{"compound": "AbA–BcB stacking of bilayer WSSe with its Se-W-S sheets in Se-to-Se contact", "system": "stacking listed bottom to top, anions in uppercase, symmetric dual-gate doping, electronic temperature 300 K, fixed atomic positions", "method": "rev-vdW-DF2 with spin-orbit coupling", "remark": "not checked against measurements; rough if the carriers fill a light pocket", "Fermi-level offset EF − Ev at a p-type sheet carrier concentration of 3×10¹³ cm⁻² [meV]": -56, "Fermi-level offset EF − Ev at a p-type sheet carrier concentration of 1×10¹³ cm⁻² [meV]": -20, "Fermi-level offset EF − Ev at a p-type sheet carrier concentration of 0.3×10¹³ cm⁻² [meV]": 15, "Fermi level relative to the conduction band minimum at an electron density of 0.3×10¹³ cm⁻² [meV]": -48, "Fermi level relative to the conduction band minimum at an electron density of 1×10¹³ cm⁻² [meV]": -12, "Fermi level relative to the conduction band minimum at an electron density of 3×10¹³ cm⁻² [meV]": 30}